formula; system; theory; remark; Em of the Si–vacancy complex on Rh sites, ∥ [-101] [eV]; Em of the Si–vacancy complex on Rh sites, ∥ [1-21] [eV]; migration energy of the Si interstitial or interstitialcy along [-101] [eV]; migration energy of the Si interstitial or interstitialcy along [1-21] [eV]
Si diffusion along the coincidence interface of Rh(111) with Si-terminated 3C-SiC(111); 4:3 heterointerface supercell, azimuthal angle 30°, misfit strain of 0.7% and 0.7% accommodated in SiC; DFT-PBEsol; "the same calculation in r2SCAN missed its lab check; an idealized interface"; 1.19; 1.19; 1.06; 1.06